r²SCAN predicts that CuZn [Pm-3m, #221] (under (110)[1-11] shear, all other stress components relaxed) has an interatomic distance of the Cu-Cu neighbours stretched most by the load at 0% strain in shear of 2.919 Å, an interatomic distance of the Cu-Cu neighbours stretched most by the load at 1.4% strain in shear of 2.943 Å, an interatomic distance of the Cu-Cu neighbours stretched most by the load at 3.5% strain in shear of 2.987 Å, an interatomic distance of the Cu-Cu neighbours stretched most by the load at 4.4% strain in shear of 3.007 Å, an interatomic distance of the Cu-Cu neighbours stretched most by the load at 5.2% strain in shear of 3.027 Å and an interatomic distance of the Cu-Cu neighbours stretched most by the load at 5.7% strain in shear of 3.038 Å.